O vacancy near the amorphous ZrO2/amorphous Al2O3 interface (0.1 Å into the amorphous Al2O3 from interface 1, total charge +1, reaction: H in the O vacancy → the vacancy + H on a nearby anion) was studied in HSE06 hybrid DFT (remark: one path at one site in one model; an end point may not be fully relaxed; the reactants have a lower arrangement; not checked against measurements), where its Ea (forward) equals 2.02 eV and its ΔE_rxn equals 1.36 eV.

Ru at the coincidence interface of Mo(110) with β-Si3N4(0001) (one solute atom per 1.05 nm², matched at 15:2 surface cells, rotated by 19.5°, Si3N4 strained by 3.6% and 1.5%) was studied in DFT (PBEsol) (remark: the same calculation in r2SCAN missed its lab check; an idealized interface, with no sites tried inside the Si3N4; the fracture surfaces are metastable), where its ΔW_sep per solute atom (Rice-Wang), solute on the Mo fracture surface, negative for embrittlement equals 0.75 eV.

A gallium substitutional on zinc in wurtzite ZnO (charge state +1) was studied in HSE06 hybrid DFT, where its on-site force constant of Ga along the softest direction equals 20.2 eV/Å², its on-site force constant of Ga along the intermediate principal axis equals 21.6 eV/Å² and its Ga self-force constant along the stiffest principal axis equals 21.6 eV/Å².

Within r2SCAN on r2SCAN+rVV10 geometries, a surface Al atom (bonded to 3 O, and to O of the adsorbate; 0.5 Å above the adsorbate-free surface's top heavy atom) beside intact adsorbed CF3COOH on clean α-Al2O3(0001) slab (at a coverage of 0.73/nm²) (remark: at best metastable, as a reacted form is lower; a bond of the surface opens) is found to have a ground-state Bader charge of Al of 2.48 e and an atoms-in-molecules (AIM) charge on Al with the core vacancy present and its charge counted of 2.96 e.

Within DFT-LDA, wurtzite GaN doped with 25% B on the cation sites (no applied stress, one quasirandom Ga36B12N48 supercell, lowest-energy route found for polarity inversion of 48 f.u., path unconstrained) (remark: not checked against measurements) is found to have a polarisation switching barrier of 102.4 meV per formula unit.

Within r2SCAN-D4//ωB97X-D3(BJ), the gas-phase ion-pair formation e⁻ + CFCl2Br → CFClBr⁺ + Cl⁻ + e⁻ (remark: not checked against measurements) is found to have a 0 K thermochemical limit for the reaction of 7.58 eV.

Within transition-state theory on optB88-vdW//r2SCAN+rVV10, the reaction [C4H9S]* + HfCl4 → Cl* + [C4H9S]HfCl3 at a full inhibitor layer of butanethiol (bound by BuSH → C4H9S* + ½ H2; 5.6 per nm²) on bare TiN(100) (1.78 nm² cell, gas at 10 Pa) (remark: not checked against measurements; from a constrained structure, not a true saddle; in the adsorbed product the ligand only bridges to the surface; other bonds change too; the reference layer relaxed to a lower form; the top may be a constrained point on the way into the layer; with estimated vibrations) is found to have a log10 of the net rate per site in s⁻¹ at 150 °C, for this reaction in the absence of competing ones of -29.5, a log10 of the net rate per site in s⁻¹ at 250 °C, for this reaction in the absence of competing ones of -24.0 and a log10 of the net rate per site in s⁻¹ at 350 °C, for this reaction in the absence of competing ones of -20.2.

A Ga atom (bonded to 4 O at 1.81 to 1.85 Å) in amorphous oxide with a metal composition of In:Ga:Zn = 1:3:2 (defect-free quenched configuration #7) was studied in HSE06 on r2SCAN geometries (remark: such values missed their lab check; a learned potential made the glass; the sign means little, as η is near 1), where its ⁷¹Ga NMR quadrupolar coupling parameter C_Q equals -8.5 MHz.